[mBJ] LuGeNO2 (space group Imma, #74): calculated smallest direct gap = 2.803 eV
[HSE06] Mg2GeO4 (space group Fd-3m): calculated electronic band gap = 5.24 eV; vs measured: Mg2GeO4 (spinel, Fd-3m): optical gap = 5.1 eV (film, spectroscopic ellipsometry)
[PBEsol] beta-CsSiH3: lowest zone-center optical phonon frequency (negative if imaginary) = 34.33 1/cm, average high-frequency dielectric constant = 3.828, n_avg (long-wavelength limit, mean over directions) = 1.957
[HSE06] NaAlPH (space group P63mc, #186): calculated smallest direct gap = 3.819 eV